First-principles data

r2SCAN+D3(BJ) gives SnPtS2Se2 [P-3m1, #164] ((0001) plane strained biaxially by +1%) a lowest optical phonon at the zone centre (negative if imaginary) of 27.05 cm⁻¹.
rVV10 predicts that SnTeSe4 [C2/m, #12] has a formation energy of -0.14 eV per atom.